DFT-PBE predicts that nickel monosilicide in Pm-3m (keeping the NiGa lattice) has a magnetic moment per atom of 0.00 μB/atom.

DFT-PBEsol predicts that V2Se5 in P2/m (3 GPa) has a magnetic moment per atom of 0.19 μB/atom.